DFT results

Task: estimate the ωB97M-V//ωB97X-D3(BJ) result for the gas-phase dissociative ionization e⁻ + SiF(OMe)2 → Si(OMe)2⁺ + F + 2 e⁻ (remark: not checked against measurements).
Answer: thermochemical onset at 0 K 12.95 eV

Q: What does PBE0-D3(BJ)//ωB97X-D3(BJ) give for the electron-induced dipolar dissociation of gaseous GeCl₂(CO) into Cl⁻ and GeCl(CO)⁺ (remark: not checked against measurements)?
A: The thermochemical onset at 0 K is 7.53 eV.

Task: estimate the B2GP-PLYP-D3(BJ)//ωB97X-D3(BJ) result for the gas-phase dissociative electron attachment e⁻ + GeH3(OtBu) → GeH3⁻ + OtBu (remark: not checked against measurements).
Answer: thermochemical onset at 0 K 2.30 eV

Q: What does B2GP-PLYP-D3(BJ)//ωB97X-D3(BJ) give for the gas-phase ion-pair formation e⁻ + GeCl2I2 → GeClI2⁺ + Cl⁻ + e⁻ (remark: not checked against measurements)?
A: The thermochemical onset at 0 K is 7.82 eV.

Q: What does ωB97M-V//ωB97X-D3(BJ) give for the gas-phase electron-impact dissociative ionization e + ZnClI → ZnCl⁺ + I + 2e (remark: not checked against measurements)?
A: The thermochemical onset at 0 K is 12.07 eV.

Q: What does ωB97M-V//ωB97X-D3(BJ) give for the gas-phase dissociative ionization e⁻ + TaF5(OMe2) → TaF5⁺ + Me2O + 2 e⁻ (remark: not checked against measurements)?
A: The thermochemical onset at 0 K is 14.51 eV.

Q: What does B2GP-PLYP-D3(BJ)//ωB97X-D3(BJ) give for the gas-phase reaction e + CrO₂Cl → CrO₂ + Cl⁺ + 2e (remark: not checked against measurements; the double hybrid and the other functionals disagree; spin-contaminated)?
A: The thermochemical onset at 0 K is 14.96 eV.

Q: What does CCSD(T)//ωB97X-D3(BJ) give for the gas-phase reaction e + InF₂(NH₂) → NH₂⁺ + InF₂ + 2e (remark: not checked against measurements)?
A: The thermochemical onset at 0 K is 14.08 eV.

Q: What does PBE0-D3(BJ)//ωB97X-D3(BJ) give for the gas-phase dissociative ionization e⁻ + iBu → C3H6⁺ + CH3 + 2 e⁻ (parent molecule: isobutyl radical) (remark: not checked against measurements)?
A: The thermochemical onset at 0 K is 10.43 eV.

Task: estimate the PBE0-D3(BJ)//ωB97X-D3(BJ) result for dissociative electron attachment to gas-phase TiCl₃(NSi₂H₆) forming NSi₂H₆⁻ and TiCl₃ (remark: not checked against measurements).
Answer: thermochemical onset at 0 K 0.81 eV

Q: What does PBE0-D3(BJ)//ωB97X-D3(BJ) give for the electron-induced dipolar dissociation of gaseous TaH₂F into F⁻ and TaH₂⁺ (remark: not checked against measurements)?
A: The thermochemical onset at 0 K is 10.97 eV.

Q: What does PBE0-D3(BJ)//ωB97X-D3(BJ) give for dissociative electron attachment to gas-phase FSO₃H yielding O⁻ and HOSFO (parent molecule: fluorosulfonic acid) (remark: not checked against measurements)?
A: The thermochemical onset at 0 K is 2.96 eV.

Task: estimate the B2GP-PLYP-D3(BJ)//ωB97X-D3(BJ) result for the gas-phase dissociative ionization e⁻ + Mo(CO)2(CNMe) → Mo(CO)(CNMe)⁺ + CO + 2 e⁻ (CNMe: methyl isocyanide) (remark: not checked against measurements).
Answer: thermochemical onset at 0 K 8.64 eV

Task: estimate the ωB97M-V//ωB97X-D3(BJ) result for the gas-phase dissociative electron attachment e⁻ + Zr(NMe2) → Zr + NMe2⁻ (remark: not checked against measurements; a ground state's spin is unsure; an atom's spin-orbit lowering may be too small).
Answer: thermochemical onset at 0 K 2.96 eV

Task: estimate the PBE0-D3(BJ)//ωB97X-D3(BJ) result for the gas-phase dissociative electron attachment e⁻ + SiH3Me → SiH2Me⁻ + H (remark: not checked against measurements).
Answer: thermochemical onset at 0 K 2.72 eV

Task: estimate the r2SCAN-D4//ωB97X-D3(BJ) result for dissociative electron attachment to gas-phase CHFBr₂ yielding F⁻ and CHBr₂ (remark: not checked against measurements).
Answer: thermochemical onset at 0 K 1.19 eV